1. tetragonal Ca2PbSnTe4 [P4/mmm]: r2SCAN meta-GGA net spin moment 0.00 μB/atom
2. Li2Pd [Fm-3m]: r2SCAN meta-GGA net spin moment 0.00 μB/atom
3. cubic Mn2FeSi [F-43m]: DFT (PBE) net spin moment 0.00 μB/atom
4. La2MnVO6 [R-3]: r2SCAN+U net spin moment 0.60 μB/atom
5. tetragonal Pt2CuAl [P4/mmm]: r2SCAN meta-GGA net spin moment 0.00 μB/atom
6. hexagonal Ho6IrAu2 [P-62m]: r2SCAN meta-GGA (remark: 4f moments left out) net spin moment 0.00 μB/atom
7. hexagonal auric fluoride [P6122]: r2SCAN+rVV10 net spin moment 0.00 μB/atom
8. double perovskite Cs2KBiF6: DFT (PBE) net spin moment 0.00 μB/atom
9. Ba2Cd3Bi4 [Cmce]: r2SCAN+rVV10 net spin moment 0.00 μB/atom
10. CsMgVO4 [P63]: DFT (PBE) net spin moment 0.00 μB/atom
11. rhombohedral Co9H [R-3m]: r2SCAN meta-GGA net spin moment 1.61 μB/atom
12. Ca3BiS3I3 [R-3m]: r2SCAN+rVV10 net spin moment 0.00 μB/atom
13. orthorhombic Rh2CuSi [Pnma]: r2SCAN meta-GGA (remark: the magnetic order is undecided) net spin moment 0.07 μB/atom
14. Cu2Ni2MnF10 [P21/c]: r2SCAN+U net spin moment 0.00 μB/atom
15. Ga2SnBr8 [C2/m]: optB86b-vdW net spin moment 0.00 μB/atom
16. orthorhombic Eu2RhSi3 [Pmm2]: r2SCAN meta-GGA net spin moment 0.01 μB/atom
17. tetragonal TlBa2Br5 [I4/mcm]: r2SCAN+rVV10 net spin moment 0.00 μB/atom
18. RbAlSiO4 [Pna21]: r2SCAN meta-GGA net spin moment 0.00 μB/atom
19. tetragonal SrPd2GaAl [I4mm]: r2SCAN meta-GGA net spin moment 0.00 μB/atom
20. CdThBr6 [R-3]: r2SCAN+D4 net spin moment 0.00 μB/atom
21. trigonal Zn7Mn2O9 [P31m]: r2SCAN+U net spin moment 0.00 μB/atom
22. PaBeGe [P63/mmc]: r2SCAN meta-GGA (remark: the magnetic order is undecided) net spin moment 0.25 μB/atom
23. MgFe2Ge2 [I4/mmm]: DFT (PBE) net spin moment 0.70 μB/atom
24. La3OsI3 [I4132]: r2SCAN+rVV10 net spin moment 0.00 μB/atom
25. monoclinic TaNiPt [P21/m]: r2SCAN meta-GGA net spin moment 0.00 μB/atom
26. ErIr3B2 [P6/mmm]: DFT (PBE) (remark: 4f moments left out) net spin moment 0.00 μB/atom
27. orthorhombic SmCuO3 [Pnma]: r2SCAN meta-GGA (remark: 4f moments left out) net spin moment 0.00 μB/atom
28. vacancy-ordered double perovskite cesium hexabromostannate(IV): r2SCAN meta-GGA net spin moment 0.00 μB/atom
29. Li4Cr2H13 [P1]: r2SCAN meta-GGA net spin moment 0.00 μB/atom
30. hexagonal rubidium manganese tribromide [P63/mmc]: r2SCAN+U+rVV10 net spin moment 0.00 μB/atom
31. LiLaMgIn [F-43m]: r2SCAN meta-GGA net spin moment 0.00 μB/atom
32. trigonal CaCuAlP2 [P3m1]: r2SCAN+rVV10 net spin moment 0.00 μB/atom